Simulation summary

Formula, System, Method, Remark, Result
aqueous cleavage of the Si-O bond of SiF2-O in the ring SiF2O(SiH2O)3 (a cluster model of SiO2) by F⁻, "associative attack at 1 molar etchant, with 3 more water molecules included explicitly", ωB97M-V/C-PCM//B3LYP-D4, this method missed its lab check, "free energy of the pre-reaction complex with respect to the isolated reactants at 25 °C 18.1 kJ mol⁻¹; relative free energy ΔG of the adduct IM1 at 25 °C (separated reactants taken as zero) -17.5 kJ mol⁻¹; G(TS2) − ΣG(isolated reactants) for the Si–O bond-forming step at 25 °C -1.7 kJ mol⁻¹; Gibbs free energy of the second intermediate (adduct) relative to the separated reactants at 25 °C -8.3 kJ mol⁻¹; TS3 Gibbs energy vs. free reactants (3 H transfers, 25 °C) 37.0 kJ mol⁻¹; relative free energy ΔG of the adduct INT3 at 25 °C with the separated reactants as reference 9.6 kJ mol⁻¹"
the aqueous cleavage of the Ge-Si bond of GeH(SiH3)F-SiH3 (a cluster model of SiGe) by OH⁻, "3 further explicit waters, etchant at 1 mol/L, associative path", ωB97M-V/SMD//B3LYP-D4, this method missed its lab check, "free energy of the pre-reaction complex with respect to the isolated reactants at 25 °C 32.3 kJ mol⁻¹; relative free energy ΔG of the adduct IM1 at 25 °C (separated reactants taken as zero) -10.9 kJ mol⁻¹; relative Gibbs energy ΔG of INT2 (bond cleaved, incoming group bound to the central atom, 25 °C, separated reactants as zero) 82.1 kJ mol⁻¹; ΔG(TS3, H transfer) vs. separated reactants at 25 °C 88.3 kJ mol⁻¹; Gibbs free energy of the product complex relative to the separated reactants at 25 °C -32.1 kJ mol⁻¹"
the aqueous oxidation of the Si-H bond of Si(OSiH3)(SiH3)(OH)-H (a cluster model of silicon with oxygen) by H2O2, "3 further explicit waters, etchant at 1 mol/L, multistep oxidation", LC-ωPBE-D3(BJ)/SMD//B3LYP-D4, this method missed its lab check, "free energy of the pre-reaction complex with respect to the isolated reactants at 25 °C 26.9 kJ mol⁻¹; Gibbs energy of the addition intermediate at 25 °C measured from the isolated reactants 65.2 kJ mol⁻¹; free energy of the second transition state (H–O bond forming, Si–H and O–O bonds breaking, hydrogen transfer) with respect to the isolated reactants at 25 °C 136.7 kJ mol⁻¹; Gibbs free energy of the product complex relative to the separated reactants at 25 °C -434.6 kJ mol⁻¹"
the aqueous cleavage of the Si-O bond of SiF2-O in the ring SiF2O(SiH2O) (a cluster model of strained SiO2) by water, "3 further explicit waters, in pure water, associative path", ωB97M-V/SMD//B3LYP-D4, this method missed its lab check, free energy of the pre-reaction complex with respect to the isolated reactants at 25 °C 25.7 kJ mol⁻¹; relative free energy ΔG of the adduct IM1 at 25 °C (separated reactants taken as zero) -31.7 kJ mol⁻¹; Gibbs free energy of the second intermediate (adduct) relative to the separated reactants at 25 °C -38.7 kJ mol⁻¹; Gibbs free energy of the product complex relative to the separated reactants at 25 °C -110.5 kJ mol⁻¹
H₃PO₄-induced splitting of AlF₂(H₂O)-OAl(OH)₂(H₂O) (Al₂O₃ model cluster) at its Al–O bond under aqueous conditions, "extra explicit waters: 3, etchant: 1 M, path: new group binds to the metal first", ωB97M-V/C-PCM//B3LYP-D4, "this method missed its lab check; includes the metal's uptake of water; the metal may hold too few waters; forms with a further bridge, which can be much lower, were left out", "free energy of the pre-reaction complex with respect to the isolated reactants at 25 °C -8.2 kJ mol⁻¹; G_rel of the 1st TS (forming Al–O bond, 25 °C, zero at separated reactants) -2.8 kJ mol⁻¹; Gibbs free energy of the intermediate (bond intact, new non-water ligand on the metal) relative to the separated reactants at 25 °C -50.4 kJ mol⁻¹; Gibbs free energy change ΔG on going from the separated reactants to the second TS (Al–O scission) at 25 °C -18.8 kJ mol⁻¹; Gibbs free energy of the product complex relative to the separated reactants at 25 °C -37.7 kJ mol⁻¹"
Si–Br bond scission by OH⁻(aq) in the SiH(SiH₃)₂–Br cluster representing a halogen-etched Si surface, "extra explicit H2O: 3, etchant: 1 mol/L, pathway: direct, no adduct", PBE0-D3(BJ)/SMD//B3LYP-D4, this method missed its lab check, free energy of the pre-reaction complex with respect to the isolated reactants at 25 °C 30.8 kJ mol⁻¹; Gibbs free energy of the product complex relative to the separated reactants at 25 °C -86.9 kJ mol⁻¹
the aqueous oxidation of the Si-Si bond of Si(GeH3)(SiH3)(OH)-SiH3 (a cluster model of SiGe) by peracetic acid, "3 further explicit waters, etchant at 1 mol/L, multistep oxidation", ωB97M-V/C-PCM//B3LYP-D4, this method missed its lab check, "free energy of the pre-reaction complex with respect to the isolated reactants at 25 °C 30.0 kJ mol⁻¹; ΔG_TS1 vs. isolated reactants (Si–O bond making plus 2 H transfers, T = 25 °C) 90.3 kJ mol⁻¹; relative free energy ΔG of the adduct IM1 at 25 °C (separated reactants taken as zero) 85.4 kJ mol⁻¹; Gibbs free energy of the second transition state (H transfer) relative to the separated reactants at 25 °C 81.7 kJ mol⁻¹; Gibbs free energy of the second intermediate (adduct) relative to the separated reactants at 25 °C 80.4 kJ mol⁻¹; Gibbs energy of the third transition state relative to the separated reactants (Si-O forms, Si-Si breaks, O-O breaks and 3 H transfers, 25 °C) 100.4 kJ/mol"
aqueous cleavage of the B-O bond of [B(OH)3-OSiH3]⁻ (a cluster model of borosilicate glass) by water (helped by H3PO4), "extra explicit H2O: 3, etchant: 1 mol/L, mechanism: dissociative", ωB97M-V/SMD//B3LYP-D4, this method missed its lab check, "free energy of the pre-reaction complex with respect to the isolated reactants at 25 °C -19.5 kJ mol⁻¹; Gibbs energy of the first transition state relative to the separated reactants (B-O breaks and 2 H transfers, 25 °C) -0.5 kJ/mol; relative Gibbs free energy of the intermediate at 25 °C (bond broken and not replaced, separated reactants = 0) -36.8 kJ mol⁻¹; G(TS2) − ΣG(isolated reactants) for the B–O bond-forming step at 25 °C 4.6 kJ mol⁻¹; Gibbs free energy of the product complex relative to the separated reactants at 25 °C 0.9 kJ mol⁻¹"
aqueous cleavage of the Sn-O bond of Sn(OH)3-OSi(OH)3 (a cluster model of a silicate of Sn) by water, "+3 explicit H2O, pure H2O, hydrolysis", PBE0-D3(BJ)/SMD//B3LYP-D4, "this method missed its lab check; includes the metal's uptake of water; the metal may hold too few waters; forms with a further bridge, which can be much lower, were left out", free energy of the pre-reaction complex with respect to the isolated reactants at 25 °C -36.3 kJ mol⁻¹; Gibbs free energy of the product complex relative to the separated reactants at 25 °C -18.9 kJ mol⁻¹
OH⁻-mediated Si–N bond breaking in the Si(NH₂)₂(OH)-N(SiH₃)₂ cluster model of silicon nitride in water, "associative attack at 1 molar etchant, with 3 more water molecules included explicitly", r2SCAN-D4/SMD//B3LYP-D4, this method missed its lab check, "free energy of the pre-reaction complex with respect to the isolated reactants at 25 °C -11.7 kJ mol⁻¹; G_rel of the 1st TS (forming Si–O bond, 25 °C, zero at separated reactants) 48.5 kJ mol⁻¹; Gibbs energy of the addition intermediate at 25 °C measured from the isolated reactants 21.3 kJ mol⁻¹; Gibbs free energy change ΔG on going from the separated reactants to the second TS (Si–N scission) at 25 °C 44.7 kJ mol⁻¹; Gibbs free energy of the product complex relative to the separated reactants at 25 °C -30.6 kJ mol⁻¹"
reaction of F⁻(aq) with the low-k SiOCH model cluster Si(OH)₃-CH₃ that breaks the Si–C bond, "associative attack at 1 molar etchant, with 3 more water molecules included explicitly", ωB97M-V/SMD//B3LYP-D4, this method missed its lab check, "free energy of the pre-reaction complex with respect to the isolated reactants at 25 °C 5.5 kJ mol⁻¹; G_rel of the 1st TS (forming Si–F bond, 25 °C, zero at separated reactants) 55.9 kJ mol⁻¹; Gibbs energy of the addition intermediate at 25 °C measured from the isolated reactants 49.3 kJ mol⁻¹; ΔG‡(TS2) with respect to the separated reactants for Si–C scission with H transfer at 25 °C 158.2 kJ mol⁻¹; Gibbs free energy of the product complex relative to the separated reactants at 25 °C -60.7 kJ mol⁻¹"
aqueous cleavage of the Hf-N bond of Hf(NH2)3-NHHf(NH2)3 (a cluster model of a nitrogen-rich nitride of Hf) by HF2⁻, "extra explicit waters: 3, etchant: 1 M, path: new group binds to the metal first", PBE0-D3(BJ)/SMD//B3LYP-D4, "this method missed its lab check; includes the metal's uptake of water; the metal may hold too few waters; forms with a further bridge, which can be much lower, were left out", "free energy of the pre-reaction complex with respect to the isolated reactants at 25 °C -304.5 kJ mol⁻¹; relative free energy ΔG of IM1 at 25 °C (bond still intact, new ligand other than water at the metal centre, separated reactants taken as zero) -365.1 kJ mol⁻¹; G(TS2) − ΣG(isolated reactants) for the Hf–F bond-forming step at 25 °C -316.3 kJ mol⁻¹; ΔG of the second intermediate vs. separated reactants (bond intact, new ligand other than H2O on the metal, 25 °C) -378.9 kJ mol⁻¹; ΔG(TS3, H transfer) vs. separated reactants at 25 °C -364.7 kJ mol⁻¹; Gibbs energy ΔG at 25 °C of the third intermediate referenced to the separated reactants (uncleaved bond, new ligand other than water at the metal centre) -378.0 kJ mol⁻¹"
"cleavage of the Si–N bond of Si(OH)₂-NH in cyclic Si(OH)₂NH(SiH₂NH), a cluster model for silicon nitride, by aqueous OH⁻", "associative attack at 1 molar etchant, with 3 more water molecules included explicitly", r2SCAN-D4/SMD//B3LYP-D4, this method missed its lab check, "free energy of the pre-reaction complex with respect to the isolated reactants at 25 °C -6.7 kJ mol⁻¹; G_rel of the 1st TS (forming Si–O bond, 25 °C, zero at separated reactants) 34.4 kJ mol⁻¹; Gibbs energy of the addition intermediate at 25 °C measured from the isolated reactants -8.3 kJ mol⁻¹; Gibbs free energy of the product complex relative to the separated reactants at 25 °C -115.0 kJ mol⁻¹"
HF-induced splitting of SiHF₂-GeH₃ (SiGe model cluster) at its Si–Ge bond under aqueous conditions, "associative attack at 1 molar etchant, with 3 more water molecules included explicitly", LC-ωPBE-D3(BJ)/SMD//B3LYP-D4, this method missed its lab check, "free energy of the pre-reaction complex with respect to the isolated reactants at 25 °C 30.3 kJ mol⁻¹; relative free energy ΔG of the adduct IM1 at 25 °C (separated reactants taken as zero) 17.9 kJ mol⁻¹; Gibbs free energy change ΔG on going from the separated reactants to the second TS (Si–Ge scission) at 25 °C 83.2 kJ mol⁻¹; relative Gibbs energy ΔG of INT2 (bond cleaved, incoming group bound to the central atom, 25 °C, separated reactants as zero) 66.0 kJ mol⁻¹; TS3 Gibbs energy vs. free reactants (2 H transfers, 25 °C) 76.1 kJ mol⁻¹; Gibbs free energy of the product complex relative to the separated reactants at 25 °C -76.8 kJ mol⁻¹"
the aqueous cleavage of the Ge-H bond of GeH3-H by HF, "3 further explicit waters, etchant at 1 mol/L, direct path with no adduct", LC-ωPBE-D3(BJ)/SMD//B3LYP-D4, this method missed its lab check, "free energy of the pre-reaction complex with respect to the isolated reactants at 25 °C 24.8 kJ mol⁻¹; Gibbs energy of activation Δ‡G from separated reactants (germanium–fluorine bond formation, germanium–hydrogen bond cleavage and 4 hydrogen transfers, T = 25 °C) 144.8 kJ mol⁻¹; Gibbs free energy of the product complex relative to the separated reactants at 25 °C 20.9 kJ mol⁻¹"
reaction of the F⁻ anion with Si(CH₃)(OH)₂–NHSiH₃ (model compound for SiCN) that cleaves the Si–N linkage in water, "associative attack at 1 molar etchant, with 3 more water molecules included explicitly", r2SCAN-D4/SMD//B3LYP-D4, this method missed its lab check, "free energy of the pre-reaction complex with respect to the isolated reactants at 25 °C 12.2 kJ mol⁻¹; G_rel of the 1st TS (forming Si–F bond, 25 °C, zero at separated reactants) 51.7 kJ mol⁻¹; relative free energy ΔG of the adduct IM1 at 25 °C (separated reactants taken as zero) 43.5 kJ mol⁻¹; Gibbs free energy of the second transition state (H transfer) relative to the separated reactants at 25 °C 64.4 kJ mol⁻¹; Gibbs free energy of the second intermediate (adduct) relative to the separated reactants at 25 °C 58.4 kJ mol⁻¹; Gibbs free energy of the product complex relative to the separated reactants at 25 °C -9.4 kJ mol⁻¹"